tetragonal Heusler Rh2FeSb(101) (Sb termination above Rh) was studied in r2SCAN meta-GGA, where its electron work function equals 4.65 eV. Vacancy-mediated Sr self-diffusion in F2 Sr1 (fluorite-type, 2- charge state) was studied in RPA+ on r2SCAN's orbitals (remark: not checked against measurements), where its 1NN hop barrier (d = 4.09 Å) equals 2.30 eV. orthorhombic Ge1 O16 Sn7(100) (Immm, no. 71) (4 O termination above Sn7GeO8) was studied in r2SCAN meta-GGA, where its specific surface energy equals 1.29 J/m2. Within r2SCAN meta-GGA, tetragonal Al4 Cr3(101) (I4/mmm, no. 139) (a half-occupied layer of Cr termination above Al and Cr) is found to have a sphere-integrated magnetisation of the outermost chromium atoms of 3.78 μ_B.